Calculations on La at the C position (La_C) in 4H-silicon carbide (4H polytype, hexagonal (h) C site, charge +2, 1 unpaired electron, La relaxed off the site) with r²SCAN yield a distance from La to Si (the 4th nearest Si among the neighbors of La and of its starting site) of 2.72 Å, a stretching force constant between La and Si (the 4th nearest Si among the neighbors of La and of its starting site) of 10.1 eV/Å², a distance from La to C (the 3rd to 4th nearest C among the neighbors of La and of its starting site) of 2.74 Å and a stretching force constant between La and C (the 3rd to 4th nearest C among the neighbors of La and of its starting site) of 1.5 eV/Å².